bare bixbyite In2O3(111), surface In atom (bonded to 5 O, and to N of the adsorbate; 0.9 Å below the adsorbate-free surface's top heavy atom; one of 2 alike) beside intact adsorbed Hf(NEtMe)4, coverage 0.56 per nm² | r2SCAN on r2SCAN+rVV10 geometries | ground-state Bader charge of In: 1.89 e | In Bader charge (core-hole state, incl. hole charge): 2.29 e | spread of the In 3d5/2 initial-state shifts across like atoms (highest minus lowest): 0.07 eV
pristine wurtzite ZnO(101̄0), In atom (in C2H6In; bonded to 2 C, and to 2 O of the surface) of the adsorbed product of the step InMe3 → InMe2* + Me*, areal coverage of 0.75 per square nanometer | r2SCAN on r2SCAN+rVV10 geometries (remark: the product may have lower forms) | ground-state Bader charge of In: 1.41 e | In Bader charge (core-hole state, incl. hole charge): 1.79 e | adsorbate's uptake of Bader electrons in response to core ionisation (overstates the charge transfer): 0.25
NbN in P-6m2, In migration by the vacancy mechanism, on N's site, paired with a vacancy of N | r2SCAN | net atomic charge of In from Bader analysis, lowest-energy state: -0.62 e | magnetic moment of In in the lowest-energy state: 0 μ_B | relaxation volume Ω_rel of the lowest-energy state: 19.8 Å^3 | shortest In-Nb distance in the lowest-energy state: 2.42 Å | shortest In-N distance in the lowest-energy state: 2.93 Å